First-principles data

r2SCAN ΔSCF on r2SCAN+rVV10 geometries gives a surface Al atom (bonded to 3 N, and to O of the adsorbate; 0.1 Å above the adsorbate-free surface's top heavy atom) beside reacted MoO2Cl2 (split into ClMoO2 (on Al and N) and Cl (on Al)) on bare AlN(10-10) (coverage 1.08 per nm²) (remark: its lab check passed, but had no case like this; other products may be lower) a ΔBE(Al 2p3/2) vs. the substrate peak of 0.81 eV, an initial-state Al 2p3/2 chemical shift referenced to the substrate signal of 0.60 eV and a final-state contribution to the Al 2p3/2 core-level shift relative to the substrate peak of 0.21 eV.
PBEsol ΔSCF on r2SCAN+rVV10 geometries gives a surface Al atom (bonded to 5 O, and to F of the adsorbate; 1.9 Å below the adsorbate-free surface's top heavy atom) beside intact adsorbed TiF4 on a-Al₂O₃ with OH coverage of 7.2 nm⁻² (coverage 0.90 per nm²) (remark: its lab check passed, but had no case like this; one small patch, and a learned potential made the glass; the surface is metastable, as it has a lower form; partly dissociated, with a bond stretched by over 18%; a bond of the surface opens) a ΔBE(Al 2p3/2) vs. the substrate peak of 0.49 eV.